DFT results

| crystal | space group | case | functional | result |
|---|---|---|---|---|
| HgK2SnTe4 | I-42m | - | r2SCAN+rVV10 | bulk modulus 21 GPa |
| Al3Ca2 | R-3m | spin-orbit: if heavy | isotropic Eliashberg theory in r2SCAN | superconducting temperature by isotropic Eliashberg theory 0.0 K |
| PbSb2O6-type CaO6Sb2 | P-31m | gap: G0W0, wavelength: 193, period: 100, width: 30, height: 150 | r2SCAN+rVV10 with the gap of G₀W₀@r2SCAN, with independent particles | film's refractive index n at 193 nm 2.13; film's extinction coefficient k at 193 nm 0.11 |
| Ge7O16Zr | Immm | - | HSE06 | calculated band gap with spin-orbit coupling 3.82 eV; density 6.08 g/cm³; energy above competing phases 62 meV/atom |
| MnGa2 | P4/mmm | (111) surface | r2SCAN | work function 4.49 eV |
| Ga7Li2 | R3m | - | r2SCAN, of the electrons alone, at long wavelengths | birefringence 0.235; refractive index 5.094 |
| K6MgO4 | P63mc | - | HSE06 | calculated band gap 3.22 eV |
| Ruddlesden-Popper Ba2O4Sn | I4/mmm | - | r2SCAN+rVV10 | formation energy -2.70 eV/atom |
| Sr3Nb2O8 | R-3m | (11-23) surface | r2SCAN | surface energy 0.72 J/m2 |
| AsBePSi | Cc | - | Boltzmann equation in r2SCAN | share of the lattice thermal conductivity that is tunnelling between modes at 300 K by the Boltzmann equation in r2SCAN 0.09 %; ratio of the best direction's lattice thermal conductivity to the worst's at 300 K by the Boltzmann equation in r2SCAN 1.09; lattice thermal conductivity in its worst direction at 300 K by the Boltzmann equation in r2SCAN 73.36 W/(m K); mean width of the phonons, as a share of their frequency, in r2SCAN at 300 K 0.3 %; mean lattice thermal conductivity in r2SCAN at 300 K 76.01 W/(m K) |
| K3Cu3P2 | R-3m | - | r2SCAN | density 3.32 g/cm³; energy above competing phases -39 meV/atom; cohesive energy 3.04 eV/atom |
| AuBe2 | Fd-3m | - | r2SCAN | spin polarisation of the current, negative for the minority spin 0.00 %; lowest plasma frequency of any direction 6.24 eV; highest plasma frequency of any direction 6.24 eV; resistivity times mean free path 14.8 10⁻¹⁶ Ω m²; resistivity times mean free path, along the best axis 14.8 10⁻¹⁶ Ω m²; resistivity times mean free path, along the worst axis 14.8 10⁻¹⁶ Ω m² |